Simulation summary

[PBE] trigonal V₃Co₂NiSi₃ in P3m1, manganese-for-nickel substitution (Mn_Ni), sublattice concentration 1/4: substitutional energy = -0.28 eV
[PBE] monoclinic ordered In₀.₂₅Ga₀.₃₇₅Al₀.₃₇₅N in Pm, germanium-for-aluminum substitution (Ge_Al) (site 2 of 3), sublattice concentration 1/6 (remark: doubtful: it includes the strain energy of another functional's geometry): substitutional energy = 3.47 eV
[PBEsol] vacancy-ordered double perovskite cesium hexachlorotitanate, bromine-for-chlorine substitution (Br_Cl), sublattice concentration 1/24: substitutional energy = 0.37 eV
[MACE-MPA-0 (machine-learned potential)] β-Si3N4 in P63/m, Ga substituting for Si, 1 in 12: substitutional energy = 3.08 eV